Compound & Symmetry & Case & Method & Remark & Result \\
\hline
ZnIn$_{2}$SnAs$_{4}$ & I-42m & substitutional Te impurity at the As site, 1 out of 16 & r2SCAN & - & lattice constant a 6.041 Å; lattice constant c 12.07 Å; mean distance from the doped site to its 4 nearest neighbours 2.840 Å; change in volume per atom 2.443 % \\
Mn2Rh6B & Fm-3m & (111) surface, 17.9 Å film & PBEsol+DMFT & - & largest lasting moment of a d shell in the paramagnet 4.157 μB; largest instantaneous moment of a d shell 4.234 μB \\
Y4C5 & Pbam & Si substituting for C (site 3 of 3), 1 in 20 & PET-OMAD-S (machine-learned potential) & - & substitution energy 1.8 eV \\
LaCrFeP$_{2}$ & I-4m2 & substitutional vanadium impurity at the Cr site, 1 out of 5 & PBEsol & - & density of states within about 0.4 eV of the Fermi level 0.794 states/eV per atom; spin polarisation near the Fermi level -9.18 %; net spin moment of the cell 12.08 μB; largest spin moment on one atom 1.445 μB \\
SrLaAg$_{10}$ & Pmmm & neutral Ag monovacancy (site 2 of 5), 24-atom host supercell, chemical potentials taken from the elemental phases & r2SCAN & - & formation energy 0.8 eV \\
Nb$_{2}$Pt$_{2}$Ag$_{5}$Pd$_{3}$ & Cm & - & PBEsol & - & volume 16 Å³/atom \\
H3CdSI3 & P1 & sheet, 4 layers & LDA & doubtful & electron affinity 3.7 eV \\
(100) NaLiTe surface & P4/nmm & thickness t = 9.0 Å & r2SCAN+rVV10 & - & ionization potential 4.7 eV \\